Computed values

rutile (TiO2), point defect Cr_Ti, N↑ − N↓ equivalent to 0 μB at q = +2 and 1 μB at q = +1 by HSE06 (remark: a lower electronic state was found; depends on the cell's size; the host also self-traps holes; such energies were too low in their lab check) => vertical photoionization energy (hole release from charge +2) 1.60 eV